Computed values

Calculations on holes in GeSi2As3 in C2/m with r2SCAN+SOC (remark: The undoped crystal's own electrons and holes change the coefficient by 10 μV/K or more up to 10¹⁸ per cm³ at 900 K, and the second set's often at heavier doping and lower temperature too. Those values hang on the gap, and on giving electrons and holes the same relaxation time. r2SCAN usually makes a gap too narrow. HSE06 gives these bands a gap of 1.24 eV) yield a S at carrier concentration 1e+18 cm⁻³ and T = 900 K of 394 μV/K, a S at carrier concentration 1e+19 cm⁻³ and T = 900 K of 422 μV/K, a S at carrier concentration 1e+20 cm⁻³ and T = 900 K of 228 μV/K and a S at carrier concentration 1e+21 cm⁻³ and T = 900 K of 58 μV/K.
Calculations on electron transport in BiGaO3 in P4mm with HSE06+SOC yield a S at carrier concentration 1e+18 cm⁻³ and T = 900 K of -516 μV/K, a S at carrier concentration 1e+19 cm⁻³ and T = 900 K of -320 μV/K and a S at carrier concentration 1e+20 cm⁻³ and T = 900 K of -142 μV/K.
With r2SCAN+SOC, we obtain for holes in NdIrSi3 in I4mm (remark: The undoped crystal's own electrons and holes change the coefficient by 10 μV/K or more up to 10²¹ per cm³ at 300 K, up to 10²¹ at 600 K and up to 10²¹ at 900 K, and the second set's often at heavier doping and lower temperature too. Those values hang on the overlap, and on giving electrons and holes the same relaxation time. In the DFT code and without spin-orbit coupling, HSE06 gives these bands no gap) a S at carrier concentration 1e+18 cm⁻³ and T = 900 K of 5 μV/K, a S at carrier concentration 1e+19 cm⁻³ and T = 900 K of 5 μV/K, a S at carrier concentration 1e+20 cm⁻³ and T = 900 K of 6 μV/K and a S at carrier concentration 1e+21 cm⁻³ and T = 900 K of 7 μV/K.
Calculations on electron transport in orthorhombic antiperovskite Sr3SiO with r2SCAN+SOC (remark: The undoped crystal's own electrons and holes change the coefficient by 10 μV/K or more up to 10¹⁸ per cm³ at 600 K and up to 10¹⁹ at 900 K, and the second set's often at heavier doping and lower temperature too. Those values hang on the gap, and on giving electrons and holes the same relaxation time. r2SCAN usually makes a gap too narrow. HSE06 gives these bands a gap of 0.71 eV) yield a S at carrier concentration 1e+18 cm⁻³ and T = 900 K of -87 μV/K, a S at carrier concentration 1e+19 cm⁻³ and T = 900 K of -310 μV/K, a S at carrier concentration 1e+20 cm⁻³ and T = 900 K of -178 μV/K and a S at carrier concentration 1e+21 cm⁻³ and T = 900 K of -62 μV/K.
With HSE06+SOC, we obtain for electron transport in Cu2SiSe3 in Cc a S at carrier concentration 1e+18 cm⁻³ and T = 900 K of -462 μV/K, a S at carrier concentration 1e+19 cm⁻³ and T = 900 K of -276 μV/K, a S at carrier concentration 1e+20 cm⁻³ and T = 900 K of -158 μV/K and a S at carrier concentration 1e+21 cm⁻³ and T = 900 K of -87 μV/K.
Calculations on holes in CdZnO2 in P-4m2 with r2SCAN+SOC (remark: The undoped crystal's own electrons and holes change the coefficient by 10 μV/K or more up to 10¹⁹ per cm³ at 600 K and up to 10²⁰ at 900 K, and the second set's often at heavier doping and lower temperature too. Those values, of which some even have their sign reversed, hang on the gap, and on giving electrons and holes the same relaxation time. r2SCAN usually makes a gap too narrow. HSE06 gives these bands a gap of 1.44 eV) yield a S at carrier concentration 1e+18 cm⁻³ and T = 900 K of -151 μV/K, a S at carrier concentration 1e+19 cm⁻³ and T = 900 K of -31 μV/K, a S at carrier concentration 1e+20 cm⁻³ and T = 900 K of 376 μV/K and a S at carrier concentration 1e+21 cm⁻³ and T = 900 K of 228 μV/K.
With HSE06+SOC, we obtain for electron transport in SnO in Cmce a S at carrier concentration 1e+18 cm⁻³ and T = 900 K of -626 μV/K, a S at carrier concentration 1e+19 cm⁻³ and T = 900 K of -429 μV/K, a S at carrier concentration 1e+20 cm⁻³ and T = 900 K of -237 μV/K and a S at carrier concentration 1e+21 cm⁻³ and T = 900 K of -91 μV/K.
With HSE06+SOC, we obtain for holes in GaAlSe3 in Cc a S at carrier concentration 1e+18 cm⁻³ and T = 900 K of 724 μV/K, a S at carrier concentration 1e+19 cm⁻³ and T = 900 K of 526 μV/K, a S at carrier concentration 1e+20 cm⁻³ and T = 900 K of 329 μV/K and a S at carrier concentration 1e+21 cm⁻³ and T = 900 K of 143 μV/K.
Calculations on holes in Ca2Ti3O8 in C2/m with r2SCAN+SOC yield a S at carrier concentration 1e+18 cm⁻³ and T = 900 K of 839 μV/K, a S at carrier concentration 1e+19 cm⁻³ and T = 900 K of 640 μV/K, a S at carrier concentration 1e+20 cm⁻³ and T = 900 K of 442 μV/K and a S at carrier concentration 1e+21 cm⁻³ and T = 900 K of 245 μV/K.
With HSE06+SOC, we obtain for holes in BaAu2O4 in I4_1/a a S at carrier concentration 1e+18 cm⁻³ and T = 900 K of 858 μV/K, a S at carrier concentration 1e+19 cm⁻³ and T = 900 K of 660 μV/K, a S at carrier concentration 1e+20 cm⁻³ and T = 900 K of 462 μV/K and a S at carrier concentration 1e+21 cm⁻³ and T = 900 K of 265 μV/K.
Calculations on holes in CaLaGaO4 in Pnma with HSE06+SOC (remark: The holes are so heavy that they may hop rather than move in bands, which the calculation assumes) yield a S at carrier concentration 1e+18 cm⁻³ and T = 900 K of 838 μV/K, a S at carrier concentration 1e+19 cm⁻³ and T = 900 K of 639 μV/K, a S at carrier concentration 1e+20 cm⁻³ and T = 900 K of 441 μV/K and a S at carrier concentration 1e+21 cm⁻³ and T = 900 K of 243 μV/K.
Calculations on electron transport in CsAs3O8 in C2/c with HSE06+SOC yield a S at carrier concentration 1e+18 cm⁻³ and T = 900 K of -546 μV/K, a S at carrier concentration 1e+19 cm⁻³ and T = 900 K of -349 μV/K and a S at carrier concentration 1e+20 cm⁻³ and T = 900 K of -166 μV/K.
Calculations on electron transport in BaGe6N8 in Imm2 with r2SCAN+SOC yield a S at carrier concentration 1e+18 cm⁻³ and T = 900 K of -713 μV/K, a S at carrier concentration 1e+19 cm⁻³ and T = 900 K of -515 μV/K, a S at carrier concentration 1e+20 cm⁻³ and T = 900 K of -318 μV/K and a S at carrier concentration 1e+21 cm⁻³ and T = 900 K of -136 μV/K.
Calculations on holes in Ba2GeTe2S2 in P2_1/m with HSE06+SOC yield a S at carrier concentration 1e+18 cm⁻³ and T = 900 K of 586 μV/K, a S at carrier concentration 1e+19 cm⁻³ and T = 900 K of 390 μV/K, a S at carrier concentration 1e+20 cm⁻³ and T = 900 K of 204 μV/K and a S at carrier concentration 1e+21 cm⁻³ and T = 900 K of 65 μV/K.
Calculations on electrons in MgZn4O5 in P3m1 with r2SCAN+SOC yield a S at carrier concentration 1e+18 cm⁻³ and T = 900 K of -454 μV/K, a S at carrier concentration 1e+19 cm⁻³ and T = 900 K of -258 μV/K and a S at carrier concentration 1e+20 cm⁻³ and T = 900 K of -88 μV/K.
With HSE06+SOC, we obtain for holes in MgNb4O10 in P1 a S at carrier concentration 1e+18 cm⁻³ and T = 900 K of 486 μV/K, a S at carrier concentration 1e+19 cm⁻³ and T = 900 K of 581 μV/K, a S at carrier concentration 1e+20 cm⁻³ and T = 900 K of 386 μV/K and a S at carrier concentration 1e+21 cm⁻³ and T = 900 K of 185 μV/K.
Calculations on holes in BeBr2 in Ibam with HSE06+SOC yield a S at carrier concentration 1e+18 cm⁻³ and T = 900 K of 817 μV/K, a S at carrier concentration 1e+19 cm⁻³ and T = 900 K of 619 μV/K, a S at carrier concentration 1e+20 cm⁻³ and T = 900 K of 421 μV/K and a S at carrier concentration 1e+21 cm⁻³ and T = 900 K of 224 μV/K.
With HSE06+SOC, we obtain for electron transport in BiAl2Se4 in P4/nnc a S at carrier concentration 1e+18 cm⁻³ and T = 900 K of -708 μV/K, a S at carrier concentration 1e+19 cm⁻³ and T = 900 K of -510 μV/K, a S at carrier concentration 1e+20 cm⁻³ and T = 900 K of -310 μV/K and a S at carrier concentration 1e+21 cm⁻³ and T = 900 K of -97 μV/K.
Calculations on electron transport in BiWSbO6 in C2 with HSE06+SOC yield a S at carrier concentration 1e+18 cm⁻³ and T = 900 K of -645 μV/K, a S at carrier concentration 1e+19 cm⁻³ and T = 900 K of -447 μV/K, a S at carrier concentration 1e+20 cm⁻³ and T = 900 K of -252 μV/K and a S at carrier concentration 1e+21 cm⁻³ and T = 900 K of -89 μV/K.
Calculations on electrons in Bi3W2SbO12 in P1 with HSE06+SOC yield a S at carrier concentration 1e+18 cm⁻³ and T = 900 K of -658 μV/K, a S at carrier concentration 1e+19 cm⁻³ and T = 900 K of -460 μV/K, a S at carrier concentration 1e+20 cm⁻³ and T = 900 K of -264 μV/K and a S at carrier concentration 1e+21 cm⁻³ and T = 900 K of -89 μV/K.
With HSE06+SOC, we obtain for electron transport in HgCdTe2 in R3m a S at carrier concentration 1e+18 cm⁻³ and T = 900 K of -170 μV/K and a S at carrier concentration 1e+19 cm⁻³ and T = 900 K of -115 μV/K.
With r2SCAN+SOC, we obtain for holes in Cu2ZnSiSe4 in Pmn21 (remark: The undoped crystal's own electrons and holes change the coefficient by 10 μV/K or more up to 10¹⁸ per cm³ at 900 K, and the second set's often at heavier doping and lower temperature too. Those values hang on the gap, and on giving electrons and holes the same relaxation time. r2SCAN usually makes a gap too narrow. HSE06 gives these bands a gap of 1.64 eV) a S at carrier concentration 1e+18 cm⁻³ and T = 900 K of 560 μV/K, a S at carrier concentration 1e+19 cm⁻³ and T = 900 K of 480 μV/K, a S at carrier concentration 1e+20 cm⁻³ and T = 900 K of 293 μV/K and a S at carrier concentration 1e+21 cm⁻³ and T = 900 K of 146 μV/K.
Calculations on holes in Rb2ScSi4O10F in I4/m with HSE06+SOC yield a S at carrier concentration 1e+18 cm⁻³ and T = 900 K of 778 μV/K, a S at carrier concentration 1e+19 cm⁻³ and T = 900 K of 579 μV/K, a S at carrier concentration 1e+20 cm⁻³ and T = 900 K of 380 μV/K and a S at carrier concentration 1e+21 cm⁻³ and T = 900 K of 180 μV/K.
With r2SCAN+SOC, we obtain for electron transport in TlHoS2 in R-3m a S at carrier concentration 1e+18 cm⁻³ and T = 900 K of -743 μV/K, a S at carrier concentration 1e+19 cm⁻³ and T = 900 K of -545 μV/K, a S at carrier concentration 1e+20 cm⁻³ and T = 900 K of -348 μV/K and a S at carrier concentration 1e+21 cm⁻³ and T = 900 K of -163 μV/K.
Calculations on holes in MgPtAu2O4 in P2/m with HSE06+SOC yield a S at carrier concentration 1e+18 cm⁻³ and T = 900 K of 302 μV/K, a S at carrier concentration 1e+19 cm⁻³ and T = 900 K of 373 μV/K, a S at carrier concentration 1e+20 cm⁻³ and T = 900 K of 199 μV/K and a S at carrier concentration 1e+21 cm⁻³ and T = 900 K of 95 μV/K.
Calculations on electron transport in α-HfNBr with HSE06+SOC yield a S at carrier concentration 1e+18 cm⁻³ and T = 900 K of -590 μV/K, a S at carrier concentration 1e+19 cm⁻³ and T = 900 K of -391 μV/K, a S at carrier concentration 1e+20 cm⁻³ and T = 900 K of -194 μV/K and a S at carrier concentration 1e+21 cm⁻³ and T = 900 K of -38 μV/K.
Calculations on electron transport in CsNa3P4O12·4H2O in Imm2 with HSE06+SOC yield a S at carrier concentration 1e+18 cm⁻³ and T = 900 K of -556 μV/K, a S at carrier concentration 1e+19 cm⁻³ and T = 900 K of -358 μV/K and a S at carrier concentration 1e+20 cm⁻³ and T = 900 K of -173 μV/K.
With r2SCAN+SOC, we obtain for electron transport in BaCaMgSbP in Cmc2_1 (remark: The undoped crystal's own electrons and holes change the coefficient by 10 μV/K or more up to 10¹⁸ per cm³ at 900 K, and the second set's often at heavier doping and lower temperature too. Those values hang on the gap, and on giving electrons and holes the same relaxation time. r2SCAN usually makes a gap too narrow. HSE06 gives these bands a gap of 1.19 eV) a S at carrier concentration 1e+18 cm⁻³ and T = 900 K of -528 μV/K, a S at carrier concentration 1e+19 cm⁻³ and T = 900 K of -360 μV/K, a S at carrier concentration 1e+20 cm⁻³ and T = 900 K of -177 μV/K and a S at carrier concentration 1e+21 cm⁻³ and T = 900 K of -63 μV/K.
Calculations on holes in Ag2HgSiO4 in Fmm2 with r2SCAN+SOC (remark: The undoped crystal's own electrons and holes change the coefficient by 10 μV/K or more up to 10²⁰ per cm³ at 300 K, up to 10²¹ at 600 K and up to 10²¹ at 900 K, and the second set's often at heavier doping and lower temperature too. Those values, of which some even have their sign reversed, hang on the gap, and on giving electrons and holes the same relaxation time. r2SCAN usually makes a gap too narrow. HSE06 gives these bands a gap of 1.09 eV) yield a S at carrier concentration 1e+18 cm⁻³ and T = 900 K of -90 μV/K, a S at carrier concentration 1e+19 cm⁻³ and T = 900 K of -88 μV/K, a S at carrier concentration 1e+20 cm⁻³ and T = 900 K of -62 μV/K and a S at carrier concentration 1e+21 cm⁻³ and T = 900 K of 137 μV/K.
With HSE06+SOC, we obtain for holes in Mg3MoN4 in C2/m a S at carrier concentration 1e+18 cm⁻³ and T = 900 K of 647 μV/K, a S at carrier concentration 1e+19 cm⁻³ and T = 900 K of 450 μV/K, a S at carrier concentration 1e+20 cm⁻³ and T = 900 K of 257 μV/K and a S at carrier concentration 1e+21 cm⁻³ and T = 900 K of 106 μV/K.
Calculations on holes in CuAuS4 in P2/c with HSE06+SOC yield a S at carrier concentration 1e+18 cm⁻³ and T = 900 K of 160 μV/K, a S at carrier concentration 1e+19 cm⁻³ and T = 900 K of 425 μV/K, a S at carrier concentration 1e+20 cm⁻³ and T = 900 K of 268 μV/K and a S at carrier concentration 1e+21 cm⁻³ and T = 900 K of 114 μV/K.
With HSE06+SOC, we obtain for holes in Cu4TiSe4 in I-42m a S at carrier concentration 1e+18 cm⁻³ and T = 900 K of 792 μV/K, a S at carrier concentration 1e+19 cm⁻³ and T = 900 K of 594 μV/K, a S at carrier concentration 1e+20 cm⁻³ and T = 900 K of 397 μV/K and a S at carrier concentration 1e+21 cm⁻³ and T = 900 K of 213 μV/K.